Computed values

formula & symmetry & case & theory & remark & result \\
\hline
In2AsSb & Pmn21 & - & MS2 & doubtful: it includes the strain energy of another functional's geometry & ΔHf -0.13 eV atom⁻¹ \\
GeSi2C2Sn & Imm2 & (100) surface, 6.2 Å film & r2SCAN & - & surface energy σ 1.64 J/m^2 \\
In5GaPSb4As & Cm, #8 & - & SevenNet-l3i5 (machine-learned potential) & - & ΔHf -0.16 eV atom⁻¹ \\
(100)-oriented B2AlN3 surface & I-4m2, #119 & 8.2-Å-thick slab & PBE & - & ionization energy 5.42 eV \\
Sr3ZrHfSnO9 & Amm2, #38 & - & PW91 & doubtful & directionally averaged hole effective mass (harmonic mean) 1.229 m0 \\
GaAlP2 & P-4m2 & Cd substituting for Al, 1 in 8 & PET-OMAD-S (machine-learned potential) & - & ΔE_sub 1.66 eV \\
LaScSb & I4/mmm & (100) surface, 9.0 Å film & PBE & - & N(E) within ~0.2 eV of EF 1.469 states/eV per atom \\
ZrPtSi & Pnma, #62 & V_Pt^{×} defect, relative to the pure elements, supercell of 24 atoms & AM05 & doubtful: it includes the strain energy of another functional's geometry & ΔEf 3.50 eV \\
VMo3N4 & P63/mmc & - & PBEsol & - & ρ 8.643 g cm⁻³; mean NN distance 2.116 angstrom; lattice parameter a 5.620 angstrom; c 5.546 angstrom; mean separation ⟨d⟩ between vanadium and its 6 closest neighbors 2.099 angstrom \\
HfSiS & P4/nmm, #129 & - & PBE & - & largest normal-mode wavenumber at the simulation cell's Brillouin-zone center 413.8 cm^-1 \\
HfC (hafnium(IV) carbide) & P6_3mc, #186 & (11-20) surface plane, 5.7-Å-thick slab & PBEsol & - & ionization energy 3.50 eV \\
ordered SnS1.5Se0.5 & Cm, #8 & 2D sheet, 1-layer & r²SCAN+D3(BJ) & doubtful & ionization energy 6.74 eV \\